Simulation summary

Within r2SCAN+D3(BJ), ordered Hf0.5Zr0.5GeO4 [I-4m2] (+1.5% (100) biaxial strain) is found to have an average ε∞ of 4.114 and a polarization-averaged long-wavelength refractive index of 2.028. Within PBEsol, Ni2CoLu3 [P4/mmm] is found to have a mean density of states in a window of roughly ±0.4 eV centred on EF of 0.636 states/eV per atom, a spin polarization P close to the Fermi level of -0.06 %, a largest normal-mode wavenumber at the simulation cell's Brillouin-zone center of 166.7 cm^-1 and a highest spin moment of any atom of 0.500 Bohr magnetons. Within MS0, NiAs-type MgSe (+0.75% (0001) biaxial strain) is found to have a V/N of 20.7 Å^3/atom. Within PBEsol, ordered Ba0.5Ca0.5ZnGa [P-3m1] (remark: without LO-TO splitting) is found to have an ω_max(Γ) of 219 cm^-1.